DFT results

Crystal, Symmetry, System, Functional, Remark, Result
single Ta-for-Nb substitution 1.2 Å under the terminating Si plane of NbSi2(10-12), -, -, r2SCAN+rVV10 on rescaled rev-vdW-DF2 geometries, the same calculation in rev-vdW-DF2 missed its lab check on pure metals, "Ta-for-Nb substitution energy vs. solid tantalum and niobium 0.26 eV; solute segregation energy (zero at the corresponding site 4.1 Å deep, negative where this site is more stable) 0.04 eV"
H2S adsorbed on bare Cu(111), -, "coverage 1.14 per nm², intact", r2SCAN+rVV10, -, "deformation energy of the substrate 0.05 eV; deformation energy of the adsorbate 0.00 eV; interaction term of the adsorption energy, with adsorbate and surface in their deformed geometries -0.63 eV; nonlocal dispersion contribution to the adsorption energy -0.20 eV; change in zero-point energy upon adsorption 0.06 eV; ω_max of the adsorbate (harmonic) 2627 cm-1"
atomic Br adsorbed on Mo/Si-terminated tetragonal MoSi2(110), -, -, rev-vdW-DF2, this method missed its lab check on binding energies, free energy of adsorption with harmonic vibrational contributions at 200 °C and 10 Pa -2.34 eV; free energy of adsorption with harmonic vibrational contributions at 300 °C and 10 Pa -2.14 eV; free energy of adsorption with harmonic vibrational contributions at 400 °C and 10 Pa -1.94 eV
amorphous InGaZnO_x (In/Ga/Zn molar ratio 1/1/4), -, "In atom (neighbours O at 2.05, 2.10, 2.15, 2.18 and 2.26 Å; nearest metal Zn at 3.06 Å; 5.45 Å from the defect) at an O vacancy (charge +1; the missing O was bonded to 3 Zn; nearest metals Zn at 1.9 Å, Zn at 1.9 Å, Zn at 2.5 Å, Zn at 3.0 Å and Zn at 3.0 Å)", r2SCAN, not checked against measurements; a learned potential made the glass; it may ionize in a larger cell; this method's Ga and In couplings were 30 to 70% too small in two measured radicals; the isotropic part lacks core polarization; this form is never the stable one in HSE06, isotropic part of the ¹¹⁵In hyperfine tensor 167 MHz; ¹¹⁵In A-tensor principal value (smallest by absolute value) 165 MHz; ¹¹⁵In hyperfine interaction along the principal axis of second-strongest coupling 166 MHz; ¹¹⁵In hyperfine coupling tensor principal component (largest in magnitude) 172 MHz
a-TiO2, -, "reaction Ti-O + NH3 → Ti-NH2 + H-O of one molecule with one Ti-O bond, at one 2.02 Å bond picked as typical, with the attacked Ti bonded to 6 O, and the leaving O to 3 Ti at angles of 109° and 129° to the bond", transition-state theory on r2SCAN+rVV10, "not checked against measurements; a learned potential made the glass; other bonds change too; rough, as the saddle's unstable mode wasn't resolved; the attacked bond doesn't fully break; no tunnelling or back reaction", "log10 of the pre-exponential factor in s⁻¹ at 25 °C, including the zero-point contribution 15.2; log10 of the pre-exponential factor in s⁻¹ at 400 °C, including the zero-point contribution 14.1; log10 of the pre-exponential factor in s⁻¹ at 900 °C, including the zero-point contribution 13.8"
beta-silicon nitride, "P63/m, No. 176", "vanadium at the Si position, charge -1, 2 unpaired electrons, no free-carrier scattering, 1e20 defects/cm³, averaged over directions", HSE06 (partly with r2SCAN force constants) + T-matrix and Boltzmann transport, the same calculation in r2SCAN missed its lab check on dopants that give free carriers; the defect's scattering is probably a little low; leaves out scattering by the defect's spin or reorientation; this method makes the pure crystal's conductivity far too high, lattice thermal conductivity at 300 K with a boundary scattering length of 20 nm 17.4 W/m·K; lattice thermal conductivity at 300 K with a boundary scattering length of 100 nm 31.9 W/m·K; lattice thermal conductivity at 300 K with a boundary scattering length of 1000 nm 53.2 W/m·K
a single Ru adatom on Ru(0001) with Ni in a quarter of its top layer, -, -, PBEsol, not checked against measurements; the added element's arrangement is assumed, "Ed (hopping, easiest direction) 0.930 eV"
heavily doped Ge (Fd-3m) with P substituting for 0.781% of the host atoms (3.4×10²⁰ cm⁻³), -, "periodic array of neutral dopants, at the undoped r2SCAN lattice, no spin-orbit coupling, conduction band edge taken at L", HSE06 on r2SCAN geometries, not checked against measurements, shift of the lowest split CBM level upon doping -0.271 eV; unfolded spectral weight of the lowest component of the split conduction band minimum 11 %; change in energy on doping of the second-lowest level arising from the conduction band edge splitting -0.045 eV; unfolding weight of the second CBM sublevel in order of increasing energy 84 %
N1 P1 V3, "Cmcm, No. 63", -, r2SCAN, not checked against measurements, a-axis Drude plasma energy squared 15.6 eV²; squared Drude plasma frequency (ħω_p)² along b 8.62 eV²; squared Drude plasma frequency (ħω_p)² along c 15.6 eV²
electron-impact ion-pair formation of Al⁺ and I⁻ from gas-phase AlI, -, -, PBE0-D3(BJ)//ωB97X-D3(BJ), not checked against measurements, thermochemical threshold at 0 K 6.79 eV
"silicon (100) surface, 2×1 dimer reconstruction, with one hydrogen atom on each dimer atom", -, "reaction Ge2H6 → GeH2(GeH3)* + H* (opening one of the surface's Si-Si bonds), 1.18 nm² cell", rev-vdW-DF2//r2SCAN+rVV10, r2SCAN+rVV10 missed its lab check on barriers, "ETS − EIS, with the adsorbed state as initial state (IS) 2.09 eV; transition-state energy relative to the separated reactants 1.75 eV"
ZnO (P63mc) with Br on 6.25% of the O sites (2.6×10²¹ cm⁻³), -, "periodic array of neutral dopants, at the undoped r2SCAN lattice, no spin-orbit coupling", HSE06 on r2SCAN geometries, this method missed its lab check, m*_opt (electrons) 0.536 m_e; bare plasma energy 2.61 eV
N on O's site in amorphous In-Zn oxide (In:Zn = 5:1), -, "Fermi level at the conduction band minimum, against ½N2 and ½O2", r2SCAN, "a learned potential made the glass; not checked against measurements, and a related check on crystals missed", standard deviation of the defect formation energy across sites (q = +1) 0.43 eV; standard deviation of the defect formation energy across sites (q = -1) 0.23 eV
a shorted capacitor of tetragonal (P4mm) PbTiO3 (001) between SrO-ended SrRuO3(001) electrodes, -, "17 cation planes thick, ending in TiO2, cubic perovskite SrRuO3 strained to fit the film, abrupt single-domain model, with Sn in place of all the outermost cations at its top interface, polarized toward the top interface", r2SCAN+rVV10, "not checked against measurements; a band edge is near the Fermi level in r2SCAN+rVV10, so carriers may spill into the film", OOP polarization at E = 0 for the atomic configuration at the center of the film 36.9 μC/cm²
gaseous Sn(NMe2), -, name: (dimethylamido)tin, ωB97X-D3(BJ), -, zero-point energy correction 2.228 eV
S atom adsorbed on bare RuAl(110), -, coverage 1.00 per nm², vdW-DF2, the same calculation in r2SCAN+rVV10 missed its lab check, adsorption energy (negative if bound) -4.52 eV
Si at the Σ3 (111)[1-10] symmetric tilt grain boundary in bcc Mo, -, 1.45 solute atoms per nm², PBEsol, the same calculation in r2SCAN missed its lab check, "E_seg at the most stable site (reference: most stable site in bulk Mo, negative = bound) -0.81 eV"
freestanding monolayer h-BN with Mg substituted at the B site, -, -, HSE06, the conduction band edge is a weakly bound state; a charge is only barely stable; such values missed their lab check, transition level ε(1+/0) measured down from the CBM 5.67 eV
"freestanding (111)-oriented HfO2 thin film 6 cation layers thick, cut from the ferroelectric orthorhombic Pca2_1 phase", -, "polar axis c, 1×2 cell, with 2 × (OH⁻ added on the positive face and H⁺ added on the negative face) per 90 Å² cell", one-shot HSE06 on r2SCAN+rVV10 orbitals and geometries, not checked against measurements; sensitive to the arrangement of H; the k-mesh can miss a band edge, "electron affinity χ of the positively poled surface, referenced to the bulk conduction band minimum 1.39 eV; Eea relative to the bulk conduction-band edge (negatively polarised face) 1.02 eV"
gas-phase dissociative ionization e⁻ + CH2=CMeCOOMe → CH3OC(O)CCH2 + CH3⁺ + 2 e⁻, -, parent molecule: methyl methacrylate, r2SCAN-D4//ωB97X-D3(BJ), -, thermochemical threshold at 0 K 14.11 eV
gas-phase reaction Ti(NEt2)4 + NH3 → Ti(NH2)(NEt2)3 + HNEt2, -, -, r2SCAN-D4//PBE0-D3(BJ), not checked against measurements; the barrier from the reactants' complex may be much higher, "ΔH‡ (298 K), one step, relative to separated reactants 52.4 kJ/mol"
amorphous Ga-Zn oxide (Ga:Zn = 1:2), -, "O atom (bonded to 1 Ga and 3 Zn; 3.58 Å from the defect) at interstitial H (charge +1; as a hydroxyl; nearest metals Ga at 2.4 Å, Zn at 2.4 Å, Zn at 2.4 Å, Zn at 2.7 Å and Zn at 2.9 Å)", r2SCAN, such values missed their lab check; a learned potential made the glass; includes a lasting rearrangement of the glass, electric quadrupole coupling constant C_Q of the O-17 nucleus -2.70 MHz; electric field gradient asymmetry parameter 0.80
bare C54-TiSi2(001), -, "reaction Ru(chd)(CO)3 → Ru(CO)3* + chd* (with further changes of bonds; Ru(chd)(CO)3 = tricarbonyl(1,3-cyclohexadiene)ruthenium), 1.57 nm² cell", rev-vdW-DF2//r2SCAN+rVV10, r2SCAN+rVV10 missed its lab check on barriers; a lower path may exist; other bonds change too; the slab has a lower form, transition-state energy relative to the separated reactants -2.27 eV
amorphous InGaZnO4, -, "O atom (bonded to 1 In, 1 Ga and 1 Zn; 3.94 Å from the defect) at interstitial H (charge +1; as a hydroxyl; nearest metals Ga at 2.4 Å, Ga at 2.5 Å, In at 2.5 Å, In at 2.6 Å and Zn at 3.3 Å)", r2SCAN, such values missed their lab check; a learned potential made the glass, electric quadrupole coupling constant C_Q of the O-17 nucleus 3.42 MHz; electric field gradient asymmetry parameter 0.84